{"formula": "orthorhombic perovskite PbRuO₃", "sg": "Pnma", "case": "Ru-99 Moessbauer spectrometry", "xc": "r²SCAN", "Ru IS vs. Ru metal [mm/s]": -0.39}
{"formula": "orthorhombic CaCrH₅", "sg": "Pnma", "xc": "r²SCAN", "magnetization M [Bohr magnetons per atom]": 0.00}
{"formula": "tetragonal Sc₃Cu₂", "sg": "P4/mbm", "xc": "r²SCAN", "Cu-site V_zz [×10²¹ V/m²]": -3.89, "electric field gradient asymmetry η at the copper nucleus": 0.79, "abs(C_Q) for Cu [MHz]": 20.7, "highest pure quadrupole resonance frequency of copper [MHz]": 11.4}
{"formula": "orthorhombic K₅LaO₄", "sg": "Immm", "xc": "r²SCAN", "electron density-of-states effective mass [m0]": 0.52, "effective DOS N_c (T = 300 K) [cm^-3]": 9.5e+18, "spacing of the two lowest CBs [eV]": 1.13, "hole effective mass [m0]": 13, "m_dh* [m0]": 16, "N_V (300 K) [cm^-3]": 1.6e+21}
{"formula": "orthorhombic K₂SrNpF₈", "sg": "Pmmm", "xc": "r²SCAN+U", "on-site magnetic moment m_Np [μ_B]": 2.61}
{"formula": "CsTlPb2Sb2", "sg": "P-3m1", "xc": "r²SCAN+rVV10", "E_form [eV/atom]": -0.25}
{"formula": "beta1-K₂UF₆", "xc": "r²SCAN+U", "magnetization M [Bohr magnetons per atom]": 0.00}
{"formula": "orthorhombic LaZn₂Ga", "sg": "Amm2", "xc": "r²SCAN", "partial DOS of La 5d states at E_F per eV and La atom": 0.66, "partial DOS of La 4f states at E_F per eV and La atom": 0.067, "partial DOS of Zn 3d states at E_F per eV and Zn atom": 0.009, "partial DOS of Ga 4s states at E_F per eV and Ga atom": 0.027, "partial DOS of Ga 4p states at E_F per eV and Ga atom": 0.29}